First-principles data

At the LAK level, a neutral titanium antisite on the tantalum site (Ti_Ta) in Ti3TaSi4 in Pmmm, orthorhombic (supercell of 32 atoms) shows an electronic density of states near the Fermi level (within about 0.4 eV) of 0.525 states/eV per atom. According to PBE, MoHfN2(11-20) in P-6m2, hexagonal (5.9 Å thick film) has an electronic density of states near the Fermi level (within about 0.2 eV) of 0.588 states/eV per atom. According to r2SCAN, ZrTiCrN3(010) in Imm2, orthorhombic (8.8 Å thick film) has a work function φ of 2.88 eV. According to r2SCAN, AlInZnO4 in Imma, orthorhombic has an atomic volume of 11.1 Å³ per atom. According to PBE, Bi2Ag2K3Cs in Pm, monoclinic has a calculated density of 4.647 g/cm^3, a mean NN distance of 3.283 Å, a cell parameter a of 6.760 Å, a lattice parameter b of 6.622 Å, a unit cell dimension c of 7.308 Å and a β angle of the conventional unit cell of 105.1 degrees. According to PBEsol, Zn2CdMgO4 in Cm, monoclinic has a direction-averaged hole mass mh (harmonic mean) of 0.523 m0, a G_VRH of 31.97 GPa and a Hill-averaged Young's modulus of 88.34 GPa. At the SevenNet-0 (machine-learned potential) level, N substituting for O (3-fold site) in Zr3TiO8 in Fmm2 (1 in 16) shows a substitution energy of 5.04 eV. According to LDA, an ultrathin sheet of MoSSe in Pnma, orthorhombic (2 ML) has an electron affinity of 4.32 eV.